Calculated properties

We ran rev-vdW-DF2 on MoO2Br* → MoO2* + Br* on Mo(110) (remark: an earlier saddle may be higher) and found that its d_TS(Mo-Br), breaking bond is 3.32 Å, its modulus of the imaginary harmonic frequency of the transition structure on a rigid slab is 39 1/cm, its q_ads(TS), net Bader charge is -1.79 e and its ΔE_ZPE‡ for the forward reaction is 0.00 eV.

We ran HSE06 hybrid DFT on orthorhombic platinum dibismuthide (relaxed using the r2SCAN functional, a the shortest axis and c the longest) (remark: without dispersion, so weakly bound layers or chains may lie too far apart) and found that its ballistic conductance per unit area across the (111) plane is 0.172 ×10¹⁵ S/m².

We ran RPBE//r2SCAN+rVV10 on the reaction O-Ta(NMe2)4* + H → O-Ta(NMe2)3* + HNMe2 (ligand's removal by a hydrogen atom; following O-H* + Ta(NMe2)5 → O-Ta(NMe2)4* + HNMe2; the grafted Ta is bonded to one O of the surface) on α-cristobalite SiO2(101) with 4.9 single silanols per nm² (1.63 nm² cell) (remark: not checked against measurements; other bonds change too) and found that its overall reaction energy, from separated reactants to separated products is -1.89 eV, its energy change from separated reactants to products still adsorbed on the surface is -1.67 eV and its energy cost of desorbing the gaseous product from the surface is -0.23 eV.

When AlCl2F* → AlClF* + Cl* on Al/Co-terminated CoAl(110) is calculated with rev-vdW-DF2 (remark: this method missed its lab check), the activation energy from the adsorbed reactant is 0.08 eV and the saddle-point energy with respect to the gaseous reactant is -1.96 eV.

When a Ru(Al) center in YAG (YAG) (site 16a, first shell 6 × O at 1.92 Å on average, in the dopant's best-case growth limit, with Ru at 0 eV and Al at -5.65 eV versus their elemental reference phases) is calculated with r2SCAN with HSE06 band edges (remark: not checked against measurements), the defect formation energy at the valence band maximum (q = +2) is -4.19 eV, the defect formation energy at the valence band maximum (q = +1) is -2.21 eV, the defect formation energy at the valence band maximum (q = 0) is 0.98 eV, the defect formation energy at the valence band maximum (q = -1) is 5.40 eV and the ΔH_f (E_F = E_VBM + E_g/2) is 0.91 eV.

We ran GGA-PBEsol on polar orthorhombic (Pca21) ZrO2 with Sn on 3.12% of the cation sites (stress-free, one quasi-random Zr31SnO64 cell) (remark: not checked against measurements) and found that its Hill bulk modulus, B_H is 201 GPa and its shear modulus (Voigt–Reuss–Hill average) is 102 GPa.

We ran PBE0-D3(BJ)//ωB97X-D3(BJ) on the gas-phase electron-impact dissociative ionization e + NbFCl2 → NbFCl⁺ + Cl + 2e (remark: not checked against measurements) and found that its 0 K thermochemical threshold energy is 12.49 eV.

When Ru single atom on divacancy-defective freestanding h-BN monolayer (at its adsorption site) is calculated with r2SCAN+rVV10 (remark: this method missed its lab check), the distance of the atom from the monolayer mid-plane is 0.89 Å.

When a W(Rh) center in Rh (rhodium metal) [Fm-3m, No. 225] is calculated with PBEsol on r2SCAN geometries (remark: not checked against measurements), the impurity formation energy of W with μ_W = E_bulk(W) is -1.10 eV.

We ran r2SCAN meta-GGA on an O atom (bonded to 3 In and 1 Ga; 3.83 Å from the defect) at interstitial H (charge -1; as a hydroxyl; nearest metals In at 2.5 Å, In at 2.6 Å, In at 2.8 Å, In at 2.8 Å and Zn at 3.4 Å) in amorphous oxide with a metal composition of In:Ga:Zn = 10:1:1 (remark: not checked against measurements; a learned potential made the glass; it may ionize in a larger cell; metals trap two of the electrons, and in HSE06 such forms are almost never as stable as charge +1; without the cell's charged background, about 0.2 eV higher per unit of positive charge; with the core hole its sign may differ) and found that its O 1s BE shift (initial state only) vs. mean O BE of the defect-free film is -0.26 eV and its O 1s binding energy shift in the initial-state approximation, relative to the same atom without the defect is -0.04 eV.

We ran HSE06 hybrid DFT on substitutional Cl on the Se site in freestanding 1T-SnSe2 monolayer (remark: depends on the cell's size; not checked against measurements) and found that its E^f[D^0] with Cl2 gas and solid Se as reservoirs is -0.50 eV.

We ran r2SCAN + dilute-defect thermodynamics on Mo on Al's site paired with interstitial Al in Al5Mo [R-3c] (lowest such form found) (remark: not checked against measurements) and found that its effective formation energy at 300 °C in the stoichiometric crystal is 6.47 eV, its apparent defect formation energy at 300 °C, 0.2 at.% excess Al is 7.25 eV and its apparent defect formation energy at 300 °C, 0.2 at.% excess Mo is 4.48 eV.